Simulation summary

compound & case & functional & remark & electron affinity (EA) [eV] \\
\hline
Pb$_2$SeTe & freestanding sheet, lattice fixed to that of Sn$_2$SeTe & HSE06 & doubtful & 3.3 \\